First-principles data

With DFT (r2SCAN), we obtain for Sr3AsCl3 (space group Pm-3m, No. 221) a bulk modulus K of 35 GPa.
Calculations on FeRuTe4 (space group P2/m) with DFT (r2SCAN) yield a bulk modulus K of 105 GPa.